Computed values

Formula & Symmetry & Case & Theory & Remark & Result & expt. \\
\hline
hexagonal NaLuTe2 & P63/mmc, hexagonal & - & CAM-B3LYP+SOC & - & calculated smallest direct gap 5.281 eV; VRH shear modulus G 10.94 GPa; modulus of elasticity (Hill average) 29.50 GPa; elastic tensor component C11 70.27 GPa; elastic tensor component C12 17.76 GPa; elastic tensor component C13 14.25 GPa & - \\
orthorhombic C7H13Cl2N & P212121, orthorhombic & - & HISS & - & calculated smallest direct gap 7.209 eV & - \\
monoclinic C18H8N4O2 & P21/c, monoclinic & - & rVV10 & - & calculated smallest direct gap 1.308 eV & - \\
orthorhombic SrSn3Ti4O12 & Amm2, orthorhombic & - & HSE12 & - & calculated smallest direct gap 2.737 eV & - \\
orthorhombic Sn5STe4 & Imm2, orthorhombic & (100) biaxial strain, ε = +3% & r2SCAN & - & calculated smallest direct gap 0.422 eV & - \\
La2CF2 & R-3m & - & HSE06+D3(BJ) & - & calculated smallest direct gap 1.481 eV & - \\
monoclinic GeFBr & C2/m, monoclinic & - & HSE06 & - & calculated smallest direct gap 3.729 eV & - \\
monoclinic C5H12N2S & P21/c, monoclinic & under 2 GPa pressure & HSEsol & - & calculated smallest direct gap 5.117 eV; direction-averaged hole mass m_h (harmonic mean) 3.115 mₑ & - \\
monoclinic Mg6Te5Se & C2/m, monoclinic & -2.4% uniaxial deformation along [010] & HSE06 & - & calculated smallest direct gap 1.312 eV; direction-averaged hole mass m_h (harmonic mean) 0.331 mₑ; strain energy 4.102 meV/atom; uniaxial stress (+ tensile, − compressive) -2.200 GPa & - \\
triclinic C2H8ClNOGe & P-1, triclinic & under 1.5 GPa pressure & HSE06+D3 & - & calculated smallest direct gap 5.524 eV & - \\
monoclinic C6H8N2O3 & C2/c, monoclinic & under 6 GPa pressure & r2SCAN+D3(BJ) & - & calculated smallest direct gap 3.267 eV & - \\
rhombohedral bismuth oxide fluoride (BiOF) & R-3m, rhombohedral & under +4.5% shear between [1-100] and [0001] & rVV10 & - & calculated smallest direct gap 2.853 eV & unstrained BiOF (P4/nmm): band gap 3.4 eV \\
rhombohedral CaSbO3 & R-3, rhombohedral & under +4.5% shear between [11-20] and [0001] & HSE06 & - & calculated smallest direct gap 3.000 eV; optical transition energy (median) 7.949 eV; strain energy 5.124 meV/atom; shear stress 2.632 GPa & - \\
monoclinic FePSe & P21/c, monoclinic & -1.5% uniaxial deformation along [001] & r2SCAN & - & calculated smallest direct gap 0.654 eV & - \\
hexagonal lead sulphide (PbS) & P63mc, hexagonal & (0001) biaxial strain, ε = +1% & HSE06 & - & calculated smallest direct gap 0.726 eV & unstrained PbS (rocksalt, Fm-3m): smallest direct gap 0.41 eV (300 K) \\
monoclinic BaSb3 & P21/c, monoclinic & under 2 GPa pressure & GW (G0W0@r2SCAN) & - & calculated smallest direct gap 0.896 eV & - \\
rhombohedral Ge3Si3N8 & R3, rhombohedral & -1.5% uniaxial deformation along [0001] & evGW@r2SCAN & - & calculated smallest direct gap 5.671 eV & - \\
trigonal Mg3Pb3Se2Te4 & P3m1, trigonal & - & HSE06 & - & calculated smallest direct gap 1.248 eV & - \\
SrO2 & Pnma & +1.6% biaxial strain in the (001) plane, other dimensions held & LDA & - & calculated smallest direct gap 2.712 eV & - \\
rhombohedral Li5HF4 & R-3m, rhombohedral & - & HSE06 & - & calculated smallest direct gap 7.128 eV & - \\
monoclinic La4SiGeBr4 & P2/m, monoclinic & under +1.2% shear between [100] and [010] & B1WC & - & calculated smallest direct gap 0.949 eV & - \\
orthorhombic Cs4Ca2Cl4IBr3 & Amm2, orthorhombic & -1% uniaxial deformation along [010] & RS-DDH & doubtful: differences from other cells or methods may come from unequal k-meshes, smearings or other settings & calculated smallest direct gap 6.879 eV & - \\
Cd3HgS2Se2 & R3m & - & HSE06 & - & calculated smallest direct gap 1.137 eV & - \\
monoclinic Au3Bi3Te5Se & Cm, monoclinic & constrained to the In3Bi3Te5Se lattice & LDA & - & calculated smallest direct gap 0.588 eV & - \\